Simulation summary

At the r2SCAN + T-matrix and Boltzmann transport level, Ba on C's site in 3C-SiC (F-43m) (charge +4, no free-carrier scattering, 1e20 defects/cm³) (remark: this method missed its lab check on dopants that give free carriers; the defect's scattering is probably a little low) shows a reduction of the lattice thermal conductivity at 300 K of 70 % and an added thermal resistivity at 300 K of 4.6 m K/kW.